{"compound": "monoclinic Mg₂Y₃Au₃Zn", "space_group": "Cm", "method": "DFT-r2SCAN", "a-axis length [Å]": 7.511, "b [Å]": 13.10, "cell parameter along the c axis [Å]": 4.005}
{"compound": "monoclinic Pt₂PdNi₃", "space_group": "C2", "system": "Co(Ni) (site 3 of 3), 1 out of 18", "method": "DFT-PBEsol", "a-axis length [Å]": 4.535, "b [Å]": 7.950, "cell parameter along the c axis [Å]": 4.506, "avg. dopant–NN distance (12 neighbors) [Å]": 2.616, "relative variation of the volume per atom [%]": 0.047}
{"compound": "rhombohedral Pt₂S₃ (platinum sesquisulfide)", "space_group": "R3̄m", "method": "r2SCAN+D3(BJ)", "a-axis length [Å]": 3.572, "cell parameter along the c axis [Å]": 48.52}
{"compound": "tetragonal Ca₂PdAu", "space_group": "P4/mmm", "method": "DFT-r2SCAN", "a-axis length [Å]": 3.543, "cell parameter along the c axis [Å]": 7.151}